Simulation summary

When interstitial B at the Σ7 (321)[-111] symmetric tilt grain boundary in CsCl-type RuAl (solute concentration per unit boundary area: 1.0 nm⁻²) is calculated with RPBE (remark: not checked against measurements), the lowest segregation energy relative to the same kind of site in bulk RuAl (negative if bound) is -1.31 eV.